First-principles data

CaLa2Au2 [P4/mbm]
functional: r2SCAN
remark: elastically unstable
density: 8.16 g/cm³